Calculated properties

Crystal	Symmetry	System	Method	Remark	Result
Cr3Cu2SbSe8	R-3m	Cr_{Cu} (q = 0), 28 atoms/cell	PBEsol	-	DOS within ~0.4 eV of E_F 0.311 states/eV per atom; DOS spin polarization near E_F 54.64 %; total spin moment m_s of the cell 19.65 μB; max. atomic spin moment m_s 3.100 μB
Hf3TiS3Se5	Pm	sheet, 1 layer	r²SCAN+rVV10	-	electron effective mass m* 0.40 m0
TlGaO2	Ima2	Pb substituting for Tl, 1 in 8	HSE06	-	calculated widest DOS gap near the Fermi level E_F 3.021 eV; calculated electronic gap between occupied and empty levels 0.000 eV
Mn3GeC	R-3m	-	N12	-	DOS within ~0.4 eV of E_F 1.288 states/eV per atom; DOS spin polarization near E_F -17.58 %; max. atomic spin moment m_s 2.694 μB
L12 Al3Ti	-	(111) surface plane, t_film = 6.8 Å	r2SCAN	-	DOS within ~0.2 eV of E_F 0.515 states/eV per atom
Ti2VMo2	R-3m	-	r²SCAN+SOC	-	DOS within ~0.2 eV of E_F 1.235 states/eV per atom
AlFe3	P6_3/mmc	(10-11) surface plane, t_film = 9.0 Å	LDA	-	total magnetic moment per atom 1.8 μB/atom
Ir5Mg2B2As	P4/mbm	Mg_{Ir} (q = 0) (14-fold site), 40 atoms/cell	PBEsol	-	DOS within ~0.4 eV of E_F 0.278 states/eV per atom
TaHfB4	P6/mmm	(11-20) surface plane, t_film = 4.7 Å	HSE06	-	DOS within ~0.2 eV of E_F 0.310 states/eV per atom
Bi2Pd2TeSe	P2_1	-	r2SCAN	-	DOS within ~0.4 eV of E_F 0.402 states/eV per atom; mixing enthalpy with respect to P213 PdBiSe and P213 PdBiTe 10.55 meV/atom
In4Ga3AlSb8	Cm	Sn substituting for Ga (site 2 of 3), 1 in 6	LDA	doubtful: it includes the strain energy of another functional's geometry	substitution energy 0.6 eV
RuOsP4	P2/m	(110) surface plane, t_film = 5.0 Å	HSE06	-	ionization energy 5.0 eV
Mg2GaPN4	Pmn21	S substituting for N (site 3 of 3), 1 in 16	r²SCAN+SOC	doubtful: it includes the strain energy of another functional's geometry	substitution energy 2.6 eV
Pd3Ba4	I-43d	Li_{Pd}, 1 out of 12	r²SCAN+rVV10	doubtful	substitution energy 1.6 eV
InCo	P6/mmm	(10-11) surface plane, t_film = 10.4 Å	r2SCAN	-	DOS within ~0.2 eV of E_F 0.414 states/eV per atom; DOS spin polarization near E_F -7.90 %; max. atomic spin moment m_s 1.744 μB
CuBa2HgO4	P4/mmm	Li_{i} (q = 0), 32 atoms/cell	r2SCAN	-	DOS within ~0.4 eV of E_F 0.190 states/eV per atom
CrTa7	R-3m	-	r2SCAN	-	cell parameter a 9.172 Å; c-axis lattice parameter 11.38 Å
AlGaSeS	P3m1	nanosheet, 2 ML	N12-SX	doubtful	ionization energy 5.4 eV
Ga3ZnY3Ge2	P31m	O_{i} (q = 0), 27 atoms/cell	AM05	-	DOS within ~0.4 eV of E_F 0.380 states/eV per atom
CuBaAs	I4_1md	Sb_{As}, 1 out of 10	HSE06	-	calculated widest DOS gap near the Fermi level E_F 0.706 eV; calculated electronic gap between occupied and empty levels 0.706 eV
Al2Au4ScMg	R-3m	Vac_{Au} (q = 0) (next to 4 Al, 6 Au, 1 Mg and 3 Sc), relative to the pure elements, supercell of 32 atoms	r2SCAN	-	formation energy E_f 0.8 eV
SrGa2Al6	P4/mmm	-	HSE06	-	DOS within ~0.4 eV of E_F 0.354 states/eV per atom
Ni12Ca2P7	P-6	Te_{P} (9-fold site), 1 out of 14	r²SCAN+SOC	doubtful: the average over energy may be far from the value at the Fermi level itself, and can even change the other way	DOS within ~0.4 eV of E_F 0.527 states/eV per atom
GaCs3F6	R-3	(11-20) surface plane, t_film = 13.4 Å	optPBE-vdW	doubtful: it includes the strain energy of another functional's geometry	γ_surf 0.4 J/m2
Ga3Co4Fe	P4/mmm	Co_{Ga} (q = 0) (8-fold site), 32 atoms/cell	r²SCAN+rVV10	doubtful	total spin moment m_s of the cell 29.71 μB
Al2Zn3Ag2	C2/m	Ga_{Al}, 1 out of 8	r2SCAN	-	cell parameter a 8.636 Å; cell length b 3.814 Å; c-axis lattice parameter 6.694 Å; average nearest-neighbor distance at the 12-coordinate dopant site 2.860 Å; relative change in volume per atom 0.171 %
bismoclite (BiOCl)	-	nanosheet, 1L	LDA	-	hole eff. mass (directional harmonic avg.) 0.684 m0
AcKCl4	P4/mmm	Vac_{Cl} (q = 0), 24 atoms/cell	r2SCAN	-	total spin moment m_s of the cell 1 μB; max. atomic spin moment m_s 0.081 μB
InAgPtSc	-	slab cut parallel to the (110) plane, with a thickness of about 12 Å	r2SCAN	-	work function Φ 4.1 eV
Sn6CuLa2	Amm2	(010) surface plane, t_film = 6.7 Å	SevenNet-l3i5 (machine-learned potential)	-	γ_surf 0.6 J/m2
L12 Ru3Nb	Pm-3m	Zr_{Ru}, 1 out of 24	PET-OMAD-S (machine-learned potential)	-	substitution energy 0.0 eV
SrTa2O6	P-31m	(11-20) surface, 10.6 Å film	LDA	-	ionization energy 7.9 eV